Simulation summary

Calculations on vacancy-compensated, anion-doped Pca2₁ Hf0.5Zr0.5O2 with N on 3.12% of anion sites and 1.56% of O sites empty ((111) film at -2% biaxial strain, one quasi-random Hf16Zr16O61N2 cell) with r2SCAN+rVV10 yield a mean Bader charge of Hf of 2.71 e, a mean Bader charge of Zr of 2.67 e, a mean Bader charge of O of -1.36 e and a mean Bader charge of N of -1.71 e.